{"formula": "Hg2Zn5S5Se2", "sg": "R3m", "case": "+1.6% biaxial (0001) strain at constant perpendicular cell length", "xc": "MACE-MPA-0 (machine-learned potential)", "ΔE vs. the undeformed cell [meV/atom]": 4.723, "mean in-plane stress (negative in compression) [GPa]": 1.974}
{"formula": "Cd6S2Se3Te", "sg": "Cm", "case": "(001)-plane biaxial strain: +0.8%", "xc": "PBEsol", "ΔE vs. the undeformed cell [meV/atom]": 0.622, "mean in-plane stress (negative in compression) [GPa]": 0.460}
{"formula": "GeI3", "sg": "R-3", "case": "+3% biaxial (10-10) strain at constant perpendicular cell length", "xc": "PBEsol+D3", "ΔE vs. the undeformed cell [meV/atom]": 5.898, "mean in-plane stress (negative in compression) [GPa]": 0.720}
{"formula": "KRbCd2Ir2Cl12", "sg": "C2", "case": "+2% uniaxial strain along [100]", "xc": "PBEsol", "ΔE vs. the undeformed cell [meV/atom]": 0.283, "stress along the uniaxial loading direction (positive for tension) [GPa]": 0.267}
{"formula": "KBaP", "sg": "F-43m", "case": "(110)-plane biaxial strain: -2.4%", "xc": "PBEsol", "ΔE vs. the undeformed cell [meV/atom]": 6.346, "mean in-plane stress (negative in compression) [GPa]": -1.125}
{"formula": "ordered GaTe0.25Se0.75", "sg": "Cm", "case": "under uniaxial strain of +2.4% in the [010] direction", "xc": "PET-OMat-S+D3(BJ) (machine-learned potential)", "ΔE vs. the undeformed cell [meV/atom]": 3.326, "stress along the uniaxial loading direction (positive for tension) [GPa]": 1.670}
{"formula": "Ir3Co4", "sg": "R3m", "case": "uniaxial [1-100] strain of +2%, laterally clamped", "xc": "PET-OMat-S (machine-learned potential)", "ΔE vs. the undeformed cell [meV/atom]": 7.088, "stress along the uniaxial loading direction (positive for tension) [GPa]": 8.607}
{"formula": "CsRbPtH4", "sg": "I-4m2", "case": "under uniaxial strain of +1% in the [100] direction", "xc": "optB88-vdW", "ΔE vs. the undeformed cell [meV/atom]": 0.061, "stress along the uniaxial loading direction (positive for tension) [GPa]": 0.091}
{"formula": "ordered Li2Si0.5Ge0.5S3", "sg": "Cm", "case": "+3% biaxial (001) strain at constant perpendicular cell length", "xc": "vdW-DF-cx", "ΔE vs. the undeformed cell [meV/atom]": 9.293, "mean in-plane stress (negative in compression) [GPa]": 2.310}
{"formula": "CdHg4SeTe4", "sg": "Imm2", "case": "-3% biaxial strain in the (001) plane, other dimensions held", "xc": "r2SCAN", "ΔE vs. the undeformed cell [meV/atom]": 18.45, "mean in-plane stress (negative in compression) [GPa]": -3.090}
{"formula": "2H-silver aluminate", "case": "under +1.2% shear between [11-20] and [1-100]", "xc": "PET-OMat-S (machine-learned potential)", "ΔE vs. the undeformed cell [meV/atom]": 0.530, "τ_shear [GPa]": 1.239}
{"formula": "TlFeSe2", "sg": "C2/m", "case": "uniaxial [010] strain of -3%, laterally clamped", "xc": "MACE-MPA-0 (machine-learned potential)", "remark": "not the ground state", "ΔE vs. the undeformed cell [meV/atom]": 3.576, "stress along the uniaxial loading direction (positive for tension) [GPa]": -1.605}
{"formula": "HfTi4MoSi4", "sg": "P4/m", "case": "under uniaxial strain of -1.2% in the [110] direction", "xc": "MACE-MPA-0 (machine-learned potential)", "ΔE vs. the undeformed cell [meV/atom]": 1.667, "stress along the uniaxial loading direction (positive for tension) [GPa]": -2.893}
{"formula": "SrAg4Zn", "sg": "P-6m2", "case": "+1% biaxial strain in the (0001) plane", "xc": "LDA", "ΔE vs. the undeformed cell [meV/atom]": 1.324, "mean in-plane stress (negative in compression) [GPa]": 1.178}
{"formula": "Pt4Ag3Sn", "sg": "I4/mmm", "case": "+2.4% biaxial strain in the (110) plane", "xc": "PET-OMAD-S (machine-learned potential)", "ΔE vs. the undeformed cell [meV/atom]": 12.51, "mean in-plane stress (negative in compression) [GPa]": 5.240}
{"formula": "BaAgN", "sg": "C2/c", "case": "uniaxial [010] strain of +2.4%, laterally clamped", "xc": "PBEsol", "ΔE vs. the undeformed cell [meV/atom]": 3.101, "stress along the uniaxial loading direction (positive for tension) [GPa]": 2.018}